Crystal & Case & Theory & Remark & Result \\
\hline
OH⁻-induced splitting of Sc(OH)$_{2}$(H$_{2}$O)-NHSc(OH)$_{2}$(H$_{2}$O) (ScN model cluster) at its Sc–N bond under aqueous conditions & extra explicit H2O: 3, etchant: 1 mol/L, reaction type: hydrolysis & r2SCAN-D4/SMD//B3LYP-D4 & this method missed its lab check; the change with temperature is unreliable; the metal has fewer neighbors than in many solids, so may react far more easily than its film; the metal may hold too few waters; ωB97M-V's barriers on metals are below measured ones; forms with a further bridge, which can be much lower, were left out & decadic logarithm of the Eyring–Polanyi rate per bond in s⁻¹ at 80 °C with etchant at 1 mol dm⁻³ 7.7 \\
[1$\bar{1}$0] symmetric tilt boundary Σ11(113) in BCC tungsten & - & RPBE & not checked against measurements & interfacial work of separation 4.69 J/m2 \\